Computed values

1. K3TaS4 in Pnma: r2SCAN+rVV10 electron mass (along a) 2.0 m_e, electron mass (along c) 2.7 m_e, electron mass (along b) 3.6 m_e
2. Ba4B8TeO19 in Cc: DFT-r2SCAN electron mass (along b) 6.1 m_e, electron mass (normal to the ab plane) 8.6 m_e, electron mass (along a) 18 m_e
3. VO2 in P1: r2SCAN+U electron mass (at 3° from the normal to the bc plane) 1.9 m_e, electron mass (at 11° from [011]) 16 m_e, electron mass (at 20° from the normal to the ab plane) 49 m_e
4. Li2BaIrCl8 in P-1: r2SCAN+rVV10 electron mass (at 4° from b) 4.0 m_e, electron mass (at 21° from c) 22 m_e, electron mass (at 16° from the normal to the bc plane) 28 m_e
5. La2FeGeO6 in P-1: r2SCAN+U electron mass (at 12° from c) 7.8 m_e, electron mass (at 6° from the normal to the ac plane) 9.7 m_e, electron mass (at 17° from the normal to the bc plane) 11 m_e
6. K2LiCrH6 in P-3m1: DFT-r2SCAN electron mass (in the ab plane) 1.5 m_e, electron mass (along c) 0.83 m_e
7. KNaHfF6 in P-31c: DFT-r2SCAN electron mass (in the ab plane) 0.63 m_e, electron mass (along c) 0.67 m_e
8. Mg2SeBr2 in P-3m1: r2SCAN+rVV10 electron mass (in the ab plane) 0.35 m_e, electron mass (along c) 0.87 m_e